{"compound": "orthorhombic bismuth tantalate", "method": "r2SCAN meta-GGA", "median of the optical transition energies [eV]": 6.643}
{"compound": "Pb4Po3Te", "space_group": "Pm-3m", "method": "MS2", "computed energy gap [eV]": 0.2}